First-principles data

Sr3Fe2O5 (Immm) by PBEsol (remark: doubtful; without LO-TO splitting) => maximum zone-center phonon frequency (no LO-TO splitting) 585 cm-1
Zr2RuAl3 (R-3m) by PET-OMAD-S (machine-learned potential) (remark: without LO-TO splitting) => maximum zone-center phonon frequency (no LO-TO splitting) 457 cm-1